Simulation summary

## Ba4RhAg2 (space group C2/m)
r2SCAN results
unscreened Drude plasma energy: 2.20 eV
minimum principal-axis bare plasma energy ħω_p,min: 1.81 eV
position of the lowest plasmon resonance: 4.73 eV
width of the transparent window on the high-energy side of the plasmon: 0.00 eV
plasmonic quality factor −ε1/ε2 at 633 nm: 0.05
solar-weighted absorptance of an optically thick sample: 49 %